{"compound": "tetragonal YMgS₂F", "space_group": "P4/nmm, No. 129", "method": "r²SCAN", "formation energy [eV per atom]": -2.6}
{"compound": "monoclinic thorium selenite (Th(SeO₃)₂)", "space_group": "C2/m, No. 12", "method": "r²SCAN+rVV10", "volume [Å³ per atom]": 20}